Calculated properties

PBEsol predicts that Mn2Pt3Ni3 [Pmmm, No. 47] has an E_f of -0.24 eV per atom.
LDA predicts that TaNbCN [P-6m2] (4 + 4 superlattice) has a calculated E_gap of 0.00 eV.
MACE-MPA-0 (machine-learned potential) predicts that yttrium orthoniobate [P2/c, No. 13] has an E_f of -3.27 eV per atom.
HSE06@PBE predicts that a sheet of ordered In0.5Ga0.5S0.5Se0.5 (parallel bilayer, S-on-Se stacking) has a calculated E_gap of 2.10 eV.